UB2 (uranium diboride) in P6/mmm was studied in OFR2, where its average DOS within approximately ±0.2 eV of the Fermi level equals 0.927 states/eV per atom and its mean magnitude of the group velocity on the Fermi surface equals 2.543 10⁵ m/s.

AuAg4In(0 1 0) in Cmmm (thickness t = 12.5 Å) was studied in LDA (remark: doubtful), where its average DOS within approximately ±0.2 eV of the Fermi level equals 0.258 states/eV per atom.